{"compound": "AlLaN₂", "space_group": "P2₁2₁2₁", "method": "at 0 K, PBEsol", "largest linear electro-optic coefficient at constant strain [pm/V]": 3.88, "max. n³r^S [pm/V]": 87.7, "max. n³r^S/ε (ε parallel to the field) [pm/V]": 3.45}
{"compound": "Cu₃S₆Sc₂Y", "space_group": "P2/m", "method": "at 0 K, the Pockels tensor", "largest linear electro-optic coefficient at constant strain [pm/V]": 0.00, "max. n³r^S/ε (ε parallel to the field) [pm/V]": 0.00, "maximum clamped electro-optic figure of merit n³r [pm/V]": 0.0}
{"compound": "ordered Sr₀.₅Ca₀.₅Ta₁.₅Nb₀.₅Si₄O₁₄", "space_group": "P1", "method": "at 0 K, r2SCAN", "largest linear electro-optic coefficient at constant strain [pm/V]": 46.87, "maximum clamped electro-optic figure of merit n³r [pm/V]": 284.3, "max. n³r^S/ε (ε parallel to the field) [pm/V]": 10.47}
{"compound": "N₃O₁₀RbTi", "space_group": "P2₁/c", "method": "at 0 K, the Pockels tensor", "largest linear electro-optic coefficient at constant strain [pm/V]": 0.00, "n³r^S/ε in the optimum orientation (ε ∥ applied field) [pm/V]": 0.00, "max. n³r^S [pm/V]": 0.00}
{"compound": "ordered In₀.₇₅GaAl₀.₂₅Se₃S₂", "space_group": "P1", "method": "at 0 K, r2SCAN+rVV10", "largest linear electro-optic coefficient at constant strain [pm/V]": 1.53, "max. n³r^S [pm/V]": 23.1, "n³r^S/ε in the optimum orientation (ε ∥ applied field) [pm/V]": 2.77}
{"compound": "PbLaSn2SiP3S12", "space_group": "P1", "method": "at 0 K, r2SCAN", "largest linear electro-optic coefficient at constant strain [pm/V]": 25.87, "maximum clamped electro-optic figure of merit n³r [pm/V]": 463.9, "max. n³r^S/ε (ε parallel to the field) [pm/V]": 12.23}
{"compound": "RbSbSeTe", "space_group": "P1", "method": "at 0 K, r2SCAN+rVV10", "largest linear electro-optic coefficient at constant strain [pm/V]": 29.41, "max. n³r^S [pm/V]": 824.0, "n³r^S/ε in the optimum orientation (ε ∥ applied field) [pm/V]": 62.29}
{"compound": "F₄TbTl", "space_group": "P3m1", "method": "at 0 K, r2SCAN", "largest linear electro-optic coefficient at constant strain [pm/V]": 4.26, "max. n³r^S/ε (ε parallel to the field) [pm/V]": 1.52, "maximum clamped electro-optic figure of merit n³r [pm/V]": 20.2}
{"compound": "CsB12N12(N3)", "space_group": "P1", "method": "at 0 K, r2SCAN", "largest linear electro-optic coefficient at constant strain [pm/V]": 4.79, "max. n³r^S [pm/V]": 34.3, "max. n³r^S/ε (ε parallel to the field) [pm/V]": 5.10}
{"compound": "Ag₂LiS₃SbSe", "space_group": "Pmn2₁", "method": "at 0 K, r2SCAN", "largest linear electro-optic coefficient at constant strain [pm/V]": 7.81, "max. n³r^S [pm/V]": 144.1, "n³r^S/ε in the optimum orientation (ε ∥ applied field) [pm/V]": 15.26}